DFT results

compound & symmetry & system & theory & result \\
\hline
Sr$_{2}$Pd$_{4}$GeBi$_{3}$ & P$\bar{4}$m2 & - & r²SCAN & wavelength of the dip in R(λ) 470 nm; R$_{min}$ at the reflectivity dip 29 % \\
EuGeSbO6 & P312 & 121Sb Mössbauer spectrum & r²SCAN & Sb Mössbauer isomer shift with respect to InSb 8.10 mm/s; Sb quadrupole coupling constant -1.93 mm/s; V$_{zz}$ at the Sb nucleus 4.41 ×10²¹ V/m²; (V$_{xx}$ − V$_{yy}$)/V$_{zz}$ at the Sb site 0.02 \\
BiBa$_{6}$Sb$_{2}$As & P2$_{1}$/c & - & r2SCAN+rVV10 shifted to the HSE06 gap & n at 589 nm along the indicatrix axis 61° from the crystallographic c axis 3.77; refractive index at 589 nm for light polarized at 25° to a 3.76; b-axis refractive index at 589 nm 3.88 \\
CdCaSi$_{2}$O$_{6}$ & P$\bar{1}$ & - & r²SCAN & m$_{h}$ at 26° to [100] 2.3 mₑ; hole effective mass along a direction 17° from [1$\bar{1}$1] 7.7 mₑ; m$_{h}$* (24° from b*) 11 mₑ \\